Computed values

* monoclinic AlB3N3P (space group Cm): DFT-PBEsol (remark: doubtful) hole effective mass m_h* harmonically averaged over directions 0.393 m_e
* NaLaTe2 (space group R-3m): DFT-PBEsol hole effective mass m_h* harmonically averaged over directions 0.789 m_e, G_VRH 16.13 GPa, Hill-averaged Young's modulus 40.82 GPa, elastic constant C11 59.40 GPa, elastic constant C12 18.14 GPa